Calculations on a 2D sheet of lead iodide with r2SCAN meta-GGA yield a calculated band-gap energy of 2.93 eV.

Calculations on HfSi₃C₄ (P3m1, trigonal) (at p = 3 GPa) with DFT (PBE) yield a ΔV/V0 of -1.577 %.

Calculations on Ag₃In₃GaSb (Pm, monoclinic) with revPBE yield an electronic density of states near the Fermi level (within about 0.2 eV) of 0.347 states/eV per atom.

With DFT (PBEsol), we obtain for Au5CuSn2 (Pmm2) (remark: doubtful: it includes the strain energy of another functional's geometry) a formation energy of -0.04 eV per atom.

Calculations on MnFeGe₂ (P6/mmm, hexagonal) (+0.5% isotropic strain within the (0001) plane) with DFT-LDA yield a lattice parameter along the a axis of 4.921 Å, a length of lattice vector c of 7.856 Å, a mass density of 7.743 g/cm3, an average distance from each atom to its closest neighbor of 2.428 Å, a minimum first-shell coordination distance d_min of Ge of 2.419 Å and a longest center-to-vertex distance in the Ge coordination polyhedron of 2.460 Å.

Calculations on GeSi2 (Cm) with HSEsol yield a calculated band-gap energy of 1.04 eV.

Calculations on ordered NaBr₀.₇₅Cl₀.₂₅ (Pm3̄m, cubic) (at p = 1.5 GPa) with DFT (PBEsol) (remark: without LO-TO splitting) yield an ω_max(Γ) of 188 cm-1.

Calculations on Zr₂Rh (I4/mcm, tetragonal) (-2.25% isotropic strain within the (001) plane) with DFT (PBEsol) yield a frequency of the lowest Γ-point optical mode (negative values denote imaginary frequencies) of 100.0 cm-1.

With SCAN, we obtain for KGdCr₂O₆ (P4/mmm, tetragonal) a calculated band-gap energy of 0.00 eV.

With r2SCAN+D3(BJ), we obtain for ordered AlP₀.₅Sb₀.₅ (P4̄m2, tetragonal) (under +1.2% shear between [110] and [001]) an E_strained − E_unstrained of 0.544 meV atom⁻¹ and a shearing stress (τ) of 0.616 GPa.

Calculations on Tl₂Y₂S₃O (Pm, monoclinic) with DFT (PBE) (remark: doubtful: it includes the strain energy of another functional's geometry) yield a formation energy of -1.73 eV per atom.

Calculations on a 2D sheet of WSeTe with DFT (PBEsol) yield a lattice parameter along the a axis of 3.387 Å, a b of 5.847 Å, an average distance from each atom to its closest neighbor of 2.586 Å and a geometric thickness (center to center of the outermost atoms) of 3.668 Å.

With TPSS, we obtain for rubidium hydroxide (Cmcm, orthorhombic) (under +1.5% shear between [010] and [001]) (remark: doubtful: it relaxed to a cell whose proportions differ from the given one's by over 8%) an electron band mass of 0.52 m₀.

With Stillinger-Weber (force field), we obtain for Cd6S5Te (P3m1) (-2.25% biaxial strain in the (0001) plane, other dimensions held) an E_strained − E_unstrained of 12.83 meV atom⁻¹ and an average in-plane normal stress (+ tensile, − compressive) of -3.733 GPa.

Calculations on a 2D sheet of BiSbTe₃ (+1.5% equibiaxial in-plane strain) with PBEsol+D3 (remark: doubtful) yield an E_vac − E_CBM of 4.58 eV.

Calculations on Pb2AlNbO6 (P4/mmm) (+2% biaxial strain in the (001) plane, other dimensions held) with DFT (PBE) yield a frequency of the lowest Γ-point optical mode (negative values denote imaginary frequencies) of -188.0 cm-1.